DFT results

r²SCAN predicts that tetragonal Pt5Rh3 in I4/mmm has a density of states within about 0.4 eV of the Fermi level of 1.542 states/eV per atom.

MACE-MPA-0 (machine-learned potential) predicts that substitutional beryllium on the aluminum site (Be_Al) in MoSi2-type AlCr2 (substituted fraction x = 1/9) has a substitution energy of 0.8 eV.

HSE gives a neutral Al-on-P antisite (next to 4 Al) in GaAl5P2As4 in P3m1 (48-atom cell) (remark: doubtful) a net spin moment of the cell of 2 μB and a computed widest gap near the Fermi level of 0.415 eV.

MACE-MPA-0 (machine-learned potential) predicts that Rb2Hg2SnI4 in I4/mmm has an elastic constant C44 of 2.28 GPa, a Poisson's ratio (Hill average) of 0.357, a longitudinal speed of sound in a polycrystal of 1.895 km/s, a transverse speed of sound in a polycrystal of 0.894 km/s and an elastic Debye temperature of 85.45 K.

r²SCAN predicts that a monoclinic AlGaTe3(010) slab in Cc (slab thickness = 18.9 Å) has an electron affinity of 4.3 eV.

HLE17 predicts that a neutral native chlorine interstitial (Cl_i) in trigonal Cl2Cu3H6MgO6 in P-3m1 (simulation box of 36 atoms) (remark: doubtful: the moment doesn't fit the electron count, so bands are partly filled on this k-mesh) has a net spin moment of the cell of 5.429 μB and a largest spin moment on one atom of 0.523 μB.

HISS gives the (100) surface of ScRhCuSi2 in I-4m2 (5.7 Å film) a computed band gap of 0.0 eV.

HSE predicts that substitutional gold on the aluminum site (Au_Al) in tetragonal AgAlTe2 (silver aluminium telluride) in I-42d (substituted fraction x = 1/10) has a computed widest gap near the Fermi level of 1.599 eV. In the lab, undoped AgAlTe2 (chalcopyrite, I-42d) shows a band gap of 2.27 eV (direct).

optPBE-vdW predicts that hexagonal Ge2SiTi3Zr3 in P-62m has a density of states within about 0.2 eV of the Fermi level of 0.655 states/eV per atom.

HISS gives a neutral P-on-Al antisite in Ti6Al2P in P-62m (54-atom cell) a density of states within about 0.4 eV of the Fermi level of 0.481 states/eV per atom.

SevenNet-0 (machine-learned potential) gives the (010) surface of In2MnZr2Se6 in C2/m (11.3 Å film) a surface energy of 0.5 J/m².

GGA-PBEsol gives substitutional copper on the cobalt site (Cu_Co) in tetragonal CoIn5 in I4/mcm (substituted fraction x = 1/4) a density of states within about 0.4 eV of the Fermi level of 0.450 states/eV per atom.

HSE predicts that Cu4In3Sn3BiSb in Pm has a density of states within about 0.4 eV of the Fermi level of 0.313 states/eV per atom.

r²SCAN gives tetragonal Ge2Ni2Sc in I4/mmm a density of states within about 0.4 eV of the Fermi level of 0.677 states/eV per atom.

r²SCAN predicts that substitutional germanium on the phosphorus site (Ge_P) in monoclinic Al5PSb4 in Cm (substituted fraction x = 1/5) has a computed widest gap near the Fermi level of 1.186 eV and a computed gap between filled and empty levels of 0.000 eV.

r²SCAN gives a neutral native lanthanum interstitial (La_i) in rhombohedral Ba2La2O12W2Zn in R-3 (simulation box of 38 atoms) a net spin moment of the cell of 1 μB and a largest spin moment on one atom of 0.235 μB.